{"formula": "Sn2ZnO3", "sg": "Pmmn", "case": "free-standing 2D crystal, number of layers: 2", "xc": "HSE06+D3", "calculated band-gap energy [eV]": 2.19}
{"formula": "Ti4CuZn(110)", "sg": "P4/mmm", "case": "film thickness 10.3 Å", "xc": "GGA-PBEsol", "calculated band-gap energy [eV]": 0.00}
{"formula": "NbPdGe", "sg": "Pnma", "xc": "HSE", "calculated band-gap energy [eV]": 0.00}
{"formula": "In2Ga3As4Bi", "sg": "F222", "xc": "AK13", "calculated band-gap energy [eV]": 0.00}
{"formula": "Ag3Te", "sg": "P63/mmc", "case": "(0001) surface, 7.1 Å film", "xc": "GGA-PBEsol", "calculated band-gap energy [eV]": 0.00}
{"formula": "YZrZn2", "sg": "P4/mmm", "xc": "MS-PBEl", "calculated band-gap energy [eV]": 0.00}
{"formula": "ScZr3Cu4(110)", "sg": "P4/mmm", "case": "film thickness 11.3 Å", "xc": "HSE", "calculated band-gap energy [eV]": 0.00}
{"formula": "YTi2Ga2(100)", "sg": "I4/mmm", "case": "film thickness 4.0 Å", "xc": "HISS", "calculated band-gap energy [eV]": 0.00}
{"formula": "Hf2Ni2Ga", "sg": "P4/mbm", "xc": "r2SCAN-L", "calculated band-gap energy [eV]": 0.00}
{"formula": "YRh2Ga2(100)", "sg": "P4/nmm", "case": "film thickness 8.4 Å", "xc": "HSE", "calculated band-gap energy [eV]": 0.00}
{"formula": "ZnGeN2", "sg": "I-42d", "case": "(110) surface, 6.4 Å film", "xc": "HSE", "calculated band-gap energy [eV]": 2.68, "measured": "bulk ZnGeN2 (Pna21): band gap = 3.3 eV (approximate value)"}
{"formula": "Mg5Pd(101)", "sg": "P4/mmm", "case": "film thickness 12.4 Å", "xc": "r2SCAN+SOC", "calculated band-gap energy [eV]": 0.00}
{"formula": "GaSeF", "sg": "Pnnm", "xc": "OFR2", "calculated band-gap energy [eV]": 2.80}
{"formula": "LiSnBr3", "sg": "R3c", "case": "(11-20) surface, 3.6 Å film", "xc": "HISS", "calculated band-gap energy [eV]": 4.59}
{"formula": "In2ZrSe3", "sg": "P21/m", "xc": "sX-LDA", "remark": "doubtful: the gap is so narrow that the bands may be crossed or inverted", "calculated band-gap energy [eV]": 0.09}
{"formula": "Cu2CrS4", "sg": "P-42m", "xc": "HSE", "calculated band-gap energy [eV]": 1.09}